Calculated properties

Zr2TiS2Se4 (space group No. 12); r²SCAN+D3(BJ); ρ: 4.801 g/cm^3; ⟨d_NN⟩: 2.561 Å; average bond length from Zr to its 6 closest atoms: 2.616 Å